Computed values

## NbV3Te8 in R-3m, sheet, 2 layers
rVV10 results
remark: doubtful: the cells may differ in a second way, such as a distortion that only some of them made, so their differences needn't come from the stated change
work function: 4.93 eV

## CuCo5 in #187, (11-20) slab, film thickness 6.2 Å
HISS results
remark: doubtful: the run may have ended in a false, metastable or unconverged electronic or spin state
work function: 4.24 eV

## Sn3La4 in #220, neutral C interstitial (C_i), 28-atom supercell
HISS results
remark: doubtful: the average over energy may be far from the value at the Fermi level itself, and can even change the other way
density of states N(E) averaged over approximately E_F ± 0.4 eV: 0.312 states/eV per atom

## IrLi2Na2O4 in #12
mTASK results
net magnetization: 0.11 μB/atom

## Ga5N3Se2S in #25
r²SCAN results
average volume per atom: 15.8 A^3/atom

## AuAgAsPO4 in #6
optB88-vdW results
calculated bandgap energy: 0.21 eV

## Pt3Co7 in #12, (110) slab, film thickness 14.0 Å
GGA-PBEsol results
work function: 4.69 eV

## Mo2Ti3HfC4N2 in #5
GGA-PBEsol results
average volume per atom: 10.2 A^3/atom

## RhTi2Si2 in #127, (100) slab, film thickness 9.1 Å
vdW-DF3-opt1 results
work function: 4.32 eV

## CaSr2GeTe4 in #10
SG4 results
calculated bandgap energy: 1.64 eV

## Bi2Ni3Se2 in #199, neutral Se monovacancy (V_Se), 28-atom supercell
r²SCAN results
mean radial shift ⟨Δr⟩ of the defect's first neighbours (negative if inward): -0.108 Å
largest host-atom relaxation distance: 0.233 Å

## Nb2TaSi2 in #127, neutral Si monovacancy (V_Si), 30-atom supercell
r2SCAN+D3(BJ)+SOC results
density of states N(E) averaged over approximately E_F ± 0.4 eV: 0.428 states/eV per atom

## GaAgMg2Se4 in #121, Au dopant on an Ag site (Au_Ag), substituted fraction x = 1/8
LC-ωPBE results
calculated largest gap near E_F: 6.996 eV
calculated energy of the lowest unoccupied state relative to the highest occupied state: 6.996 eV

## Hg3CdBeS5 in #1
GGA-PBEsol results
average volume per atom: 22.4 A^3/atom

## Cu7Ni2 in #189
WC results
density of states N(E) averaged over approximately E_F ± 0.4 eV: 0.682 states/eV per atom

## MgMnNi2N in P4/mmm
r²SCAN results
c13: 80.75 GPa
c33: 333.4 GPa
c44: 58.16 GPa
largest atomic spin magnetic moment: 3.462 Bohr magnetons
Poisson's ratio (Voigt–Reuss–Hill average): 0.295
longitudinal sound velocity v_l (polycrystalline): 6.460 km s⁻¹